First-principles data

According to r2SCAN, ZnTe (F-43m) with 6.25% of the Te atoms replaced by Br (1.1×10²¹ cm⁻³) (periodic impurity array (q = 0), undoped r2SCAN+rVV10 latt. params., w/o SOC) (remark: the same calculation in HSE06 missed its lab check; the band is ill-defined at some k-points; the Fermi level is uncertain; the sampled k-points may miss some valleys) has a Fermi level above the valence band edge of 2.430 eV and a rise of the absorption edge of 0.654 eV.
According to RPBE, AlAs (F-43m) (in compression along [111], other stresses relaxed) has a true compressive stress (at 12% compressive strain) of 14.3 GPa, a true compressive stress (at 14% compressive strain) of 16.4 GPa, a true compressive stress (at 16% compressive strain) of 18.2 GPa and a true compressive stress (at 18% compressive strain) of 19.7 GPa.
At the binary-encounter-Bethe (BEB) theory on G0W0 levels//ωB97X-D3(BJ) level, gaseous Zr(vinyl)Cl3 (name: trichloro(vinyl)zirconium) (remark: not checked against measurements) shows a peak total electron-impact ionization cross section of 19.5 Å² and an electron energy at the peak of the ionization cross section of 70 eV.
According to CCSD(T) with measured sublimation enthalpies and rev-vdW-DF2's formation energy of the solid, the reaction 7 Al(CH3CH(CH2)CH3)3(g) + 2 Ni(CH2CHCH2)Cp(g) → Ni2Al3(s) + 2 Al(CH3CH(CH2)CH3)2(CH2CHCH2)(g) + 2 AlCp(g) + 17 CH3C(CH2)CH3(g) + 17/2 H2(g) has a reaction enthalpy at 298 K of 9.07 eV.
According to r2SCAN, an O atom (bonded to 2 In and 2 Zn at 2.05 to 2.18 Å) in amorphous In-Zn-O with In:Zn = 5:1 (defect-free, melt-quenched sample 6) (remark: such values missed their lab check; a learned potential made the glass) has a quadrupole coupling C_Q of ¹⁷O of -1.73 MHz and a field-gradient asymmetry η of 0.12.
According to PBEsol, the band of the Si-H stretch of SiH bonded to three Si (2 modes per cell) at the reacting site before the step O-H* + O-MoO2Cl* → (O)2MoO2* + HCl (earlier: MoO2Cl2 binds at O-H and loses Cl as HCl) on Si(100)-(2×1) with 0.5 ML OH and 0.5 ML H (one of each on every dimer, OH all on one side of the row) (cell covering 1.2 square nanometres) (remark: not checked against measurements; another conformer than in r2SCAN+rVV10; rough, from few k-points) has an infrared intensity (per cell, summed over both in-plane directions) of 31 km/mol.
At the PBEsol ΔSCF on r2SCAN+rVV10 geometries level, an O atom (in C2H5O; bonded to C, and to Ga of the surface; accepting an H bond from O) of the adsorbed product of the step OH* + EtOH → OEt* + H2O on β-phase Ga2O3 (010) facet with a hydroxyl layer of 5.8 terminally bound and 5.8 bridge-bonded OH per nm² (coverage 0.73 × 10¹⁴ cm⁻²) (remark: its lab check passed, but had no case like this; the product may have lower forms) shows a core-level O 1s binding energy (from the vacuum level of the adsorbate-free surface, calibrated to one measured line) of 536.15 eV and a core-level O 1s binding-energy shift (relative to the substrate's own line) of 0.38 eV.
At the r2SCAN+rVV10 level, the reaction Ti-O + H2S → Ti-SH + H-O of one molecule with one Ti-O bond in TiO2 in non-crystalline form (for one 1.88 Å Ti–O bond chosen for its low-energy transition state, attacked Ti coordinated by 6 O, leaving O by 3 Ti, Ti–O–Ti angles 94° and 131° to that bond) (remark: barely checked against measurements; a learned potential made the glass; other bonds change too; probably about 0.2 eV too low, to judge by coupled cluster on molecules; the search is unsure in glasses with a metal; the attacked bond doesn't fully break; includes a lasting rearrangement of the glass; a higher saddle may lie on the way) shows a transition-state energy (relative to the free gas and the empty glass) of 0.77 eV.
At the r2SCAN+rVV10//rev-vdW-DF2 level, the reaction NiCp(NO)* → Ni(cyclo[CCHCHCHCH])(NO)* + H* on Ni-terminated δ-Ni2Si(100) (axes b < a < c) precovered with 15.3 Si per nm² (1.05 nm² of surface per periodic cell) (remark: the same calculation in rev-vdW-DF2 missed its lab check on clean surfaces' barriers; a lower path, on which other bonds change too, may exist; it binds differently on the clean surface) shows an energy of the transition state less that on the clean surface, both relative to the gas of 1.74 eV.
According to r2SCAN on r2SCAN+rVV10 geometries, a surface Al atom (bonded to 9 Al, and to F of the adsorbate; 0.2 Å above the adsorbate-free surface's top heavy atom) beside reacted ClF3 (split into Cl (on Al) and 3 × F (on Al)) on bare Al(111) (coverage 0.91 per nm²) (remark: other products may be lower) has a Bader charge of Al (ground state) of 0.62 e and a Bader charge of Al (with the core hole, counting its charge) of -0.62 e.
According to r2SCAN+rVV10, Sc,W co-doped antipolar orthorhombic Pbca ZrO2 with 12.5% Sc and 6.25% W on the cation sites (fully relaxed, single Zr26Sc4W2O64 SQS) has a volume per cation site of 33.26 Å³.
According to LDA, N,H-codoped polar orthorhombic ZrO2 (Pca2_1) with N on 1.56% and H on 1.56% of the anion sites (Zr32O62NH cell at zero stress, coherent polarization reversal via the tetragonal structure) (remark: the same calculation in r2SCAN+rVV10 missed its lab check; real films switch at far lower fields) has an intrinsic coercive field from the path's steepest slope (forward) of 10.3 MV/cm and an intrinsic coercive field from the path's steepest slope (backward) of 9.7 MV/cm.
At the HISS level, a Si dangling bond (backed by three O) with added OH near the interface of SiO2 on Si(001) (model 2) (at a depth of 2.6 Å in amorphous SiO2 from interface 1) (remark: one site in one model; the site was built around H, so may be tight; a lower structure may be missing; its depth differs with its charge; not checked against measurements) shows a passivation reaction energy (negative if exothermic) exchanging atoms with O2 molecules and H2 molecules (Fermi level at mid-gap of Si) of -5.81 eV and a passivation reaction energy (negative if exothermic) from H2O, releasing 1/2 H2 (Fermi level at mid-gap of Si) of -3.05 eV.
According to DD-PBE0 on HSE06 geometries, a substitutional cadmium impurity (Cd_Ge) in diamond-cubic germanium (No. 227) (at the measured lattice, charge -1, spin 1/2, about Cs symmetry, nucleus: Ge with 4 Ge at 2.44 to 2.46 Å, 6.25 Å from the atom with the most spin, mean of 2 alike) (remark: probably depends on the cell's size; sensitive to the k-mesh; the isotropic part lacks core polarization) has an isotropic ⁷³Ge hyperfine coupling a of -2.58 MHz and an axial ⁷³Ge hyperfine coupling b (A∥ = a + 2b) of -1.64 MHz.
According to r2SCAN on HSE06 geometries, a molybdenum atom occupying an indium lattice site (Mo_In) in bixbyite diindium trioxide (charge +1, spin 1, on the In site with 6 O at a mean 2.19 Å, about C2 symmetry, nucleus: O with 1 Mo at 2.01 Å and 3 In at 2.24 to 2.30 Å, 2.01 Å from the atom with the most spin, mean of 2 alike) has a net spin on the atom (in its Voronoi cell) of 0.043 electrons.
At the LAK on r2SCAN geometries level, an O atom (neighbours In at 2.06 Å (which has 4 O), In at 2.21 Å (5 O), In at 2.21 Å (6 O), In at 2.37 Å (6 O); 2.76 Å from the defect) at an O vacancy (charge +2; the missing O was bonded to 4 In; nearest metals In at 2.2 Å, In at 2.4 Å, In at 2.5 Å, In at 2.5 Å and In at 3.0 Å) in amorphous phase of In-Ga-Zn-O with 3:2:1 cation stoichiometry (remark: such values missed their lab check; a learned potential made the glass) shows a quadrupole coupling C_Q of ¹⁷O of -2.88 MHz and a field-gradient asymmetry η of 0.51.